Crystal, Space group, System, Functional, Remark, Number of surviving Ge vacancies, Number of surviving Si vacancies, Final count of defect atoms (interstitials + shifted atoms + antisites), Like-atom replacement count, Final displacement of the primary knock-on atom [angstrom]
ordered Si₀.₅Ge₀.₅, "F4̄3m, No. 216", "primary knock-on silicon atom, 144-atom simulation box at 0 K, individual trajectory at recoil energy 39.1 eV, 4 bonded Ge neighbours, impulse along [1 1 0.17] at 28° to the direction towards one of them, Si atom 3.9 Å forward along the recoil axis and 0.5 Å off it", r²SCAN molecular dynamics, "may depend on the cell's size, as an interstitial ended nearer an image of its vacancy", 0.00, 1, 3, 1, 6.8